Calculated properties

Mn6RuRh (P4/mmm) / r2SCAN / net magnetic moment μ: 1.0 Bohr magnetons per atom
Ca$_{3}$LaTe$_{4}$ (Pm$\bar{3}$m, cubic) / r2SCAN, from the optical spectrum / ω$_{p}$,intra: 2.88 eV